DFT results

Al2BiSbO8 [Cmmm]; DFT-PBEsol; heat of formation: -1.99 eV/atom
indium dibromide(0 0 1) surface [#52], 15.5-Å-thick slab; DFT-HSE06; theoretical bandgap energy: 3.60 eV
NiCu5 [Amm2]; r2SCAN+rVV10; DOS near E_F (about ±0.4 eV): 0.490 states/eV per atom
WTiMo2S8 [#25], V_S^0 center (next to 2 Mo and 1 W), 24-atom supercell, elemental reference states; rVV10; E_form: 3.28 eV
Zr2BiAs [#194], Pb_Bi center, 1 out of 8; DFT-PBEsol; DOS near E_F (about ±0.4 eV): 0.426 states/eV per atom
In2TiF6 [#12], S_F center (site 1 of 2), 1 out of 18; DFT-PBEsol (remark: doubtful); total magnetization of the cell: 0.981 μB
ZrMoSi4C6 [#25], Nb_Zr center, 1 out of 4; r2SCAN+rVV10; substitutional energy: 0.57 eV
paramontroseite VO2 [Pnma], Cr substituting for V, 1 in 8; DFT-r2SCAN (remark: doubtful); substitutional energy: 0.80 eV
Si2CGe [#25], Sn_Si center (site 6 of 6), 1 out of 24; r2SCAN-L; DOS near E_F (about ±0.4 eV): 0.102 states/eV per atom
VCu2, (101)-oriented slab, parent-cubic {331} orientation, thickness of about 10 Å, with replacement of the outermost copper by gold; DFT-r2SCAN; theoretical bandgap energy: 0.00 eV
Ca2Pd3Ag [#166], Ag_Pd^0 center, cell size N_atoms = 24; vdW-DF3-opt2; DOS near E_F (about ±0.4 eV): 0.399 states/eV per atom
Ga3AlPAs3 [P3m1], (11-20) surface, 9.9 Å film; HISS+SOC; theoretical min. direct gap: 2.506 eV
AgIn5S4Se4 [#111]; HISS; theoretical largest energy gap near the Fermi level: 1.567 eV; theoretical gap between the highest occupied and lowest unoccupied levels: 1.567 eV
YSc4AlN6 [#156], Y_Al^0 center, cell size N_atoms = 48; r2SCANh; theoretical largest energy gap near the Fermi level: 0.937 eV; theoretical gap between the highest occupied and lowest unoccupied levels: 0.937 eV
YRh4B4 [#137], Ag_Rh center, 12.5% Ag doping; DFT-r2SCAN; lattice parameter a: 5.327 Å; cell length c: 7.494 Å; average distance from the dopant site to its 5 nearest neighbors: 2.333 Å; relative variation of the volume per atom: 1.726 %
InAl7As8 [#25], Zn_In center, 1 out of 4; DFT (LDA); substitutional energy: 0.56 eV
TiPdSi [#62], Mn_Ti center, 25% Mn doping; r2SCAN+rVV10 (remark: doubtful: the moment doesn't fit the electron count, so bands are partly filled on this k-mesh); total magnetization of the cell: 3.51 μB; max. atomic spin moment m_s: 3.910 μB
Ga3AlN4 [#121], V_Al^0 center, cell size N_atoms = 32; DFT-HSE06 (remark: doubtful: the moment doesn't fit the electron count, so bands are partly filled on this k-mesh); theoretical largest energy gap near the Fermi level: 2.110 eV; theoretical gap between the highest occupied and lowest unoccupied levels: 0.000 eV; total magnetization of the cell: 0.500 μB; max. atomic spin moment m_s: 0.097 μB [experiment: Al0.25Ga0.75N (alloy): optical gap = 4.2 eV (film, nanostructure, 10 K, approximate absorption edge, waveguide layer in GaN quantum dot heterostructure, photoluminescence excitation)]
AlGaSeSTe [#9]; WC; average electron effective mass: 0.36 m_0
Zr3Ti5N8 [#166], Bi_Zr center (site 1 of 2), 11.1% Bi doping; r2SCAN+SOC; DOS near E_F (about ±0.4 eV): 0.394 states/eV per atom
Li3YAs2, (10-10)-oriented slab, thickness t ≈ 11 Å (ordered-cell indices), In substitution at the outermost Li sites; WC; DOS near E_F (about ±0.2 eV): 0.279 states/eV per atom
Ag4Al7(0 0 1) surface [#12], 6.6-Å-thick slab; DFT-PBEsol; theoretical bandgap energy: 0.00 eV
BaSrAg2Sb2 [#164], Sn_Sb center, 1 out of 8; DFT-r2SCAN; lattice parameter a: 4.803 Å; cell length c: 9.101 Å; average distance from the dopant site to its 3 nearest neighbors: 2.744 Å; relative variation of the volume per atom: 0.517 %
Cs3NaMo2O8 [P-3m1], neutral Cs vacancy (6-fold site), 28-atom cell; DFT-r2SCAN; theoretical largest energy gap near the Fermi level: 4.843 eV; theoretical gap between the highest occupied and lowest unoccupied levels: 0.000 eV
SrAgSi [#194], Ag_Si^0 center, cell size N_atoms = 24; r2SCAN+rVV10+SOC; DOS near E_F (about ±0.4 eV): 0.531 states/eV per atom
ZrRhNiIn [#216], Cd_In center, 1 out of 8; DFT-r2SCAN; DOS near E_F (about ±0.4 eV): 0.743 states/eV per atom
MgScPtAu [#216]; r2SCAN+SOC; mean atomic volume: 17.4 Å3/atom
Mo8Co3Ir5 [Fmm2]; DFT-r2SCAN; average bond length from Co to its 12 closest atoms: 2.700 Å
CuHgF5 [#12], Ag_Hg center, 1 out of 4; vdW-DF2; total magnetization of the cell: 0.953 μB; max. atomic spin moment m_s: 0.790 μB
TiSi2C3 [P3m1], Ga substituting for Ti, 1 in 9; DFT-r2SCAN; substitutional energy: 2.36 eV
As4S3O [#1]; r2SCAN+D3(BJ); average electron effective mass: 0.49 m_0
HfV3C4 [#166]; DFT-PBEsol; DOS near E_F (about ±0.4 eV): 0.459 states/eV per atom